Simulation summary

We ran HSE on ZrPt2Cu (I4/mmm, no. 139) (with the lattice vectors of TiPt2Cu) and found that its lowest optical-branch frequency at the BZ center (negative for an imaginary mode) is 147.0 1/cm.

When Hg3ZnS2Te2 (Pmm2) (+2.4% biaxial strain in the (001) plane, other dimensions held) is calculated with PET-OMat-S+D3(BJ) (machine-learned potential), the lowest optical-branch frequency at the BZ center (negative for an imaginary mode) is 10.40 1/cm.

We ran vdW-DF2 on Sc2AgAl (P4/mmm, no. 123) and found that its lowest optical-branch frequency at the BZ center (negative for an imaginary mode) is 105.8 1/cm.

We ran r²SCAN on OsRuP4 (P2/m, no. 10) and found that its lowest optical-branch frequency at the BZ center (negative for an imaginary mode) is 177.8 1/cm, its κ_l,avg (300 K) is 35.09 W m⁻¹ K⁻¹ and its direction-averaged lattice contribution to the thermal conductivity at 300 K with every element isotopically pure is 36.66 W m⁻¹ K⁻¹.

When Ba2NiAgAs2 (P-6m2, no. 187) is calculated with PET-OMat-S (machine-learned potential), the lowest optical-branch frequency at the BZ center (negative for an imaginary mode) is 60.57 1/cm.

When Rb2AcLaSe4 (P2/m, no. 10) (with the lattice vectors of K2AcLaSe4) is calculated with GGA-PBEsol, the lowest optical-branch frequency at the BZ center (negative for an imaginary mode) is 45.49 1/cm, the average ε_∞ is 5.357 and the directionally averaged long-wavelength refractive index is 2.314.

We ran r²SCAN on magnesium antimonate (P-31m, no. 162) and found that its lowest optical-branch frequency at the BZ center (negative for an imaginary mode) is 122.7 1/cm.

We ran GGA-PBEsol on Nb2NiAl3 (R-3m) and found that its lowest optical-branch frequency at the BZ center (negative for an imaginary mode) is 127.9 1/cm.

When Ca2C (Fm-3m, no. 225) is calculated with PBEsol+SOC, the lowest optical-branch frequency at the BZ center (negative for an imaginary mode) is 225.2 1/cm.

When 3R-ZIS (biaxially strained by +1% in the (0001) plane) is calculated with PET-OMAD-S+D3(BJ) (machine-learned potential), the lowest optical-branch frequency at the BZ center (negative for an imaginary mode) is 32.29 1/cm.

We ran HSE on LaCo2Ge2 (I4/mmm, no. 139) and found that its lowest optical-branch frequency at the BZ center (negative for an imaginary mode) is 135.3 1/cm.

When Ag2ZnSiO4 (Pc, no. 7) (biaxially strained by -3% in the (001) plane) is calculated with r²SCAN, the lowest optical-branch frequency at the BZ center (negative for an imaginary mode) is 35.36 1/cm.

When gamma'-MoC (P63/mmc) (at 8 GPa) is calculated with GGA-PBEsol, the lowest optical-branch frequency at the BZ center (negative for an imaginary mode) is 155.5 1/cm.

We ran GGA-PBEsol on aluminum antimonide (shear strain of +2.25% between the [110] and [001] directions) and found that its lowest optical-branch frequency at the BZ center (negative for an imaginary mode) is 310.1 1/cm.

We ran GGA-PBEsol on Ti3Ru2In3 (P-62m, no. 189) and found that its lowest optical-branch frequency at the BZ center (negative for an imaginary mode) is 76.38 1/cm, its phonon contribution to the basal-plane electrical resistivity at 300 K is 92.07 uOhm cm, its phonon-limited resistivity along the c axis at 300 K is 50.49 uOhm cm, its λ_ep is 0.715 and its electron mean free path at 300 K is 2.578 nm.

We ran GGA-PBEsol on Ga5Al2P4As3 (R3m, no. 160) and found that its lowest optical-branch frequency at the BZ center (negative for an imaginary mode) is 39.03 1/cm.